First-principles data

With HSE06 on r²SCAN geometries, we obtain for an In atom (bonded to 5 O at 2.06 to 2.17 Å) in InGaZnO4 in the amorphous phase (melt-quench model no. 7, without defects) (remark: such values missed their lab check, which had only other elements; a learned potential made the glass) a ¹¹⁵In C_Q of 288 MHz.